O vacancy in a-InGaZnO4 (quench rate 3 K/ps), independent structural model 2 with 168 atoms by r2SCAN + transition-state theory (remark: a learned potential made the glass; not checked against measurements; corrected for the glass's own relaxation) => E_a(D) of the defect (q = +2, 100–400 °C) 1.31 eV, log10 of the diffusion pre-exponential factor D_0 in cm²/s, charge state +2, 100 to 400 °C -0.2
α-AlF3 (11-20) surface, reaction Al* + F* + HCl(g) → AlCl* + HF(g) at a top Al atom (originally bonded to 5 F), 1.39 nm² surface cell by r2SCAN+rVV10 (remark: not checked against measurements) => reaction energy of ligand uptake 0.27 eV
a-Al2O3 slab with 7.2 surface OH per nm², reaction [C4H9O3P]H* + MoF6 → [C4H9O3P]MoF5* + HF at a full inhibitor layer of butylphosphonic acid (bound by BuPO3H2 + OH* → PC4H10O3* + H2O; 5.4 per nm²), less one molecule per cell,, 10 Pa gas pressure, 1.11 nm² cell by transition-state theory on rev-vdW-DF2//r2SCAN+rVV10 (remark: not checked against measurements; from a constrained structure, not a true saddle; one patch of a glass that a learned potential made; the reference layer relaxed to a lower form; the slab has a lower form; with estimated vibrations) => Arrhenius activation energy of the surface reaction starting from the adsorbed state at 400 °C 0.62 eV, log10 of the rate constant from the adsorbed state in s⁻¹ at 400 °C 5.2, log10 of the probability of reaction per gas-surface collision at 400 °C -6.4
amorphous InZnO_x (In/Zn = 5/1), 12 Zn atoms, quenched structure 2, no defects by r2SCAN (remark: not checked against measurements; a learned potential made the glass) => std dev of initial-state ΔBE(Zn 1s) over atomic sites 0.18 eV, lowest initial-state Zn 1s BE shift relative to the site average -0.34 eV, highest initial-state Zn 1s core-level shift (CLS) with respect to the atoms' mean binding energy 0.40 eV
non-resonant production of the Zr⁺/F⁻ ion pair by electron impact on gaseous ZrF by B2GP-PLYP-D3(BJ)//ωB97X-D3(BJ) (remark: not checked against measurements; a ground state's spin is unsure; spin-contaminated; an atom's spin-orbit lowering may be too small) => 0 K thermochemical limit for the reaction 9.47 eV
4H-type PbSnO3, unstressed P31c structure by HSE06 on r2SCAN+rVV10 geometries (remark: not checked against measurements; the 4H hexagonal cell's phonons weren't tested) => theoretical band gap E_g 4.0 eV
bare Cu(111) surface, reaction C6H6N* + NH3 → aniline + NH2* at a full inhibitor layer of aniline (bound by aniline → C6H6N* + ½ H2; 5.4 per nm²), 1.48 nm² supercell by optB88-vdW//r2SCAN+rVV10 (remark: r2SCAN+rVV10 missed its lab check on layers' densities and losses; the reference surface relaxed to a lower form) => activation energy E_a referenced to the adsorbed state 0.76 eV, saddle-point energy relative to the isolated reactants 0.67 eV, reaction energy to the adsorbed products, relative to the separated reactants -0.31 eV, overall energy change of reaction from isolated reactants to isolated products 0.44 eV, E_des of the gaseous product 0.75 eV
amorphous Ga-Zn oxide (Ga:Zn = 2:1), Ga atom (bonded to 4 O; 4.00 Å from the defect) at an O vacancy (charge 0; the missing O was bonded to 3 Ga; nearest metals Ga at 1.4 Å, Ga at 1.6 Å, Ga at 2.3 Å, Ga at 3.4 Å and Zn at 3.4 Å) by r2SCAN (remark: such values missed their lab check; a learned potential made the glass) => ⁷¹Ga quadrupolar coupling constant C_Q -9.4 MHz, η (EFG) 0.77
single interstitial Pt atom in a-Ti42C17N41, relaxed from the largest voids, site-averaged by r2SCAN (remark: a learned potential made the glass) => Bader effective charge of Pt at the easiest hop's saddle, positive for electron loss -0.45 e, V_B(Pt) at the TS of the lowest-E_a hop 22.6 Å^3, μ(Pt) at the saddle point, lowest-barrier hop 0.0 Bohr magnetons, Pt nearest-neighbor distance in the transition state of the easiest hop 2.11 Å
zirconium disilicide (Cmcm), Ti_Zr defect by r2SCAN + defect scattering theory (remark: not checked against measurements) => orientationally averaged specific residual resistivity (dilute limit) 1.22 μΩ cm per at.%, Δρ_0,a/c in the dilute limit 0.863 μΩ cm per at.%, specific residual resistivity along the b axis (dilute limit) 1.98 μΩ cm per at.%, residual resistivity increase per at.% of defects along [001], dilute limit 0.804 μΩ cm per at.%
the aqueous cleavage of the Si-O bond of Si(OSiH3)3-OSiH3 (a cluster model of SiO2) by HF2⁻, 3 further explicit waters, etchant at 1 mol/L, associative path by PBE0-D3(BJ)/SMD//B3LYP-D4 (remark: this method missed its lab check) => Gibbs energy change ΔG for forming the prereaction complex from the separated reactants at 25 °C 38.8 kJ/mol, ΔG of TS1 for Si-F bond formation at 25 °C with respect to the separate reactants 64.0 kJ/mol, free energy of intermediate 1 (adduct) at 25 °C with respect to the separated reactants 45.4 kJ/mol, G(INT2, adduct) − G(separated reactants) at 25 °C 48.8 kJ/mol, free energy of the third transition state (Si-O bond breaking) with respect to the isolated reactants at 25 °C 64.8 kJ/mol, ΔG of the product complex vs. separated reactants (25 °C) 27.0 kJ/mol
fully strained In0.5Al0.5As epilayer on In0.5Ga0.5As(001), mean line of the regular Al atoms inside the In0.5Al0.5As in a stack by HSE06 ΔSCF (remark: one small model of the interface; the alloy is an ordered stand-in) => E_B(Al 2p) vs. In0.5Ga0.5As VBM, calibrated on one measured line 73.42 eV